Simulation summary

Al(CH3)3* → Al(CH3)2* + CH3* over Rh(111) precovered with acetylacetonate at 1.9 nm⁻², 1.57 nm² cell, acac: acetylacetonate; r2SCAN+rVV10//rev-vdW-DF2 (remark: the same calculation in rev-vdW-DF2 missed its lab check on clean surfaces' barriers; the slab's lower magnetic state isn't used); transition-state energy relative to the gas-phase reactant -2.16 eV
reaction RuCp2* → Ru(Cp)* + (Cp)* on Ru(0001); optB88-vdW//rev-vdW-DF2 (remark: the same calculation in rev-vdW-DF2 missed its lab check; the saddle is mainly another motion than the bond's breaking); transition-state energy relative to the gas-phase reactant 0.15 eV
reaction AlH3(N(CH3)3)* → AlH2(N(CH3)3)* + H* on Al/Sc-terminated Al3Sc(111) precovered with 3.4 N(CH3)2 per nm², periodic surface cell of 1.16 square nanometres; r2SCAN+rVV10//rev-vdW-DF2 (remark: the same calculation in rev-vdW-DF2 missed its lab check on clean surfaces' barriers; the layer rearranges into a higher form than its reference, and a lower one may exist); transition-state energy relative to the gas-phase reactant -0.51 eV
*MoOF4 → *MoF4 + *O on Mo(110) predosed with boron to 23.2 atoms nm⁻², periodic surface cell of 1.12 square nanometres; r2SCAN+rVV10//rev-vdW-DF2 (remark: the same calculation in rev-vdW-DF2 missed its lab check on clean surfaces' barriers; DFT didn't follow the whole path); transition-state energy relative to the gas-phase reactant -0.32 eV; ΔE_a,app (covered − clean), with gas-phase reference states 3.75 eV
the reaction Co(EtCp)2* → Co(EtCp)* + (EtCp)* on Si-terminated CoSi2(111) precovered with 2.7 N(CH3)2 per nm², 1.49 nm² cell; RPBE//rev-vdW-DF2; transition-state energy relative to the gas-phase reactant 3.53 eV
reaction Ru(chd)(CO)3* → Ru(chd)(CO)2* + CO* on Al-terminated RuAl(100) precovered with 1.2 chd per nm², 1.61 nm² cell, chd: 1,3-cyclohexadiene; rev-vdW-DF2 (remark: this method missed its lab check on clean surfaces' barriers; the saddle has no imaginary mode on a rigid slab; any barrier to entering the layer is left out; DFT didn't follow the whole path); transition-state energy relative to the gas-phase reactant -0.43 eV
reaction Si2Cl6* → 2 SiCl3* on Si-terminated tetragonal MoSi2(112) precovered with 16.9 Si per nm², periodic surface cell of 1.24 square nanometres; RPBE//rev-vdW-DF2 (remark: the layer has a lower arrangement that the search missed; the surface itself rearranges; counts from the reactant's rearranged layer; a lower path, on which other bonds change too, may exist; DFT didn't follow the whole path); transition-state energy relative to the gas-phase reactant 1.65 eV
SiH2I2(a) → SiHI2(a) + H(a) on Si-terminated TaSi2(10-12) predosed to a coverage of 17.7 Ta atoms/nm², periodic surface cell of 1.53 square nanometres; RPBE//rev-vdW-DF2 (remark: the layer has a lower arrangement that the search missed; the surface itself rearranges; only an estimate, as no saddle converged; a reactant or product has no intact minimum); transition-state energy relative to the gas-phase reactant -0.08 eV
reaction Co(EtCp)2* → Co(EtCp)* + (EtCp)* on Co(0001); RPBE//rev-vdW-DF2 (remark: the path may rise further; only an estimate, as no saddle converged); transition-state energy relative to the gas-phase reactant 2.27 eV
cleavage of SiH3Cl* into SiH3* + Cl* on a NiSi2(111) slab terminated by Si and pre-covered by 1.7 PF3 per nm², periodic surface cell of 1.15 square nanometres; optB88-vdW//rev-vdW-DF2 (remark: the same calculation in rev-vdW-DF2 missed its lab check on clean surfaces' barriers; any barrier to entering the layer is left out; only an estimate, as no saddle converged); transition-state energy relative to the gas-phase reactant 0.09 eV
the reaction Al(C2H5)3* → Al(C2H5)2* + C2H5* on Al-terminated Al3Ta(110) precovered with 17.2 Al per nm², 1.4 nm² cell; RPBE//rev-vdW-DF2 (remark: the surface itself rearranges); transition-state energy relative to the gas-phase reactant 0.43 eV
dissociation of adsorbed Co(CO)3(NO) into adsorbed Co(CO)2(NO) and CO on mixed Co/Si-terminated CoSi(100) precovered with 20.5 cobalt atoms per nm², periodic surface cell of 1.17 square nanometres; RPBE//rev-vdW-DF2; transition-state energy relative to the gas-phase reactant -1.29 eV
TiBr4(ads) → TiBr3(ads) + Br(ads) on TiSi2(111) (C54 phase, Si termination, I precoverage 5.9 nm⁻²), periodic surface cell of 1.36 square nanometres; r2SCAN+rVV10//rev-vdW-DF2 (remark: the same calculation in rev-vdW-DF2 missed its lab check on clean surfaces' barriers; the layer has a lower arrangement that the search missed; the layer rearranges into a higher form than its reference, and a lower one may exist; any barrier to entering the layer is left out; only an estimate, as no saddle converged); transition-state energy relative to the gas-phase reactant -0.20 eV
Si2H6* → SiH3SiH2* + H* on the Ni-terminated δ-Ni2Si(100) surface (b < a < c setting) with 5.7 Cl/nm² preadsorbed, periodic surface cell of 1.05 square nanometres; RPBE//rev-vdW-DF2 (remark: the barrier may be too high, as the path starts above the reactants' lowest state; the saddle has no imaginary mode on a rigid slab); transition-state energy relative to the gas-phase reactant 0.33 eV; ΔE_a,app (covered − clean), with gas-phase reference states 2.36 eV
reaction Ir(cod)(Cp)* → Ir(Cp)* + cod* on Ir(211), cod: 1,5-cyclooctadiene; r2SCAN+rVV10//rev-vdW-DF2 (remark: the same calculation in rev-vdW-DF2 missed its lab check; the barrier may be far too high, as the path may not begin at the reactant's lowest pose; only an estimate, as no saddle converged); transition-state energy relative to the gas-phase reactant 0.42 eV
cleavage of SiH2I2* into SiHI2* + H* on a Mo3Si(110) slab terminated by Si and pre-covered by 3.7 PF3 per nm², periodic surface cell of 1.35 square nanometres; RPBE//rev-vdW-DF2 (remark: the layer rearranges into a higher form than its reference, and a lower one may exist; the saddle is mainly another motion than the bond's breaking; the top lies below the separated reactants or products); transition-state energy relative to the gas-phase reactant 1.04 eV; ΔE_a,app (covered − clean), with gas-phase reference states 1.85 eV
reaction Ni(dmap)2* → Ni(CH3N(CH3)CH2C(CH3)O)(dmap)* + H* on Al-terminated NiAl(100), dmap: 1-dimethylamino-2-propoxide; r2SCAN+rVV10//rev-vdW-DF2 (remark: the same calculation in rev-vdW-DF2 missed its lab check; the barrier may be too low, as DFT didn't follow the whole path); transition-state energy relative to the gas-phase reactant -5.03 eV
bromine transfer to the surface (NbBr5* → NbBr4* + Br*) on Si-terminated NbSi2(10-12) with an initial Si adatom density of 13.7 nm⁻², periodic surface cell of 1.53 square nanometres; r2SCAN+rVV10//rev-vdW-DF2 (remark: the same calculation in rev-vdW-DF2 missed its lab check on clean surfaces' barriers; the layer has a lower arrangement that the search missed; the barrier may be too high, as the path starts above the reactants' lowest state; the surface itself rearranges); transition-state energy relative to the gas-phase reactant -1.59 eV
reaction Si3H8* → SiH3SiHSiH3* + H* on Si-terminated IrSi(011) (axes b < a < c) precovered with 2.5 CH2CHCH2 per nm², periodic surface cell of 1.57 square nanometres; RPBE//rev-vdW-DF2 (remark: the layer rearranges into a higher form than its reference, and a lower one may exist); transition-state energy relative to the gas-phase reactant 2.01 eV
the reaction Ni(EtCp)2* → Ni(cyclo[C(CHCH3)CHCHCHCH])(EtCp)* + H* on Ni/Si-terminated NiSi(111) precovered with 3.9 I per nm², 1.54 nm² cell; RPBE//rev-vdW-DF2 (remark: the layer rearranges into a higher form than its reference, and a lower one may exist; any barrier to entering the layer is left out); transition-state energy relative to the gas-phase reactant 1.25 eV